Within SevenNet-l3i5 (machine-learned potential), NbZn2 [Immm, orthorhombic] (on the lattice of NbPd2) (remark: without LO-TO splitting) is found to have a highest zone-center phonon frequency of 196 cm-1.